Simulation summary

Calculations on BiF12MgSb (P1) ((001)-plane biaxial strain: -1.5%) with r2SCAN+D3(BJ) (remark: without LO-TO splitting) yield an ω_max(Γ) of 695 1/cm. Calculations on AlCuNiTi (F-43m) ((001)-plane biaxial strain: -0.5%) with DFT-HSE06 (remark: without LO-TO splitting) yield an ω_max(Γ) of 314 1/cm.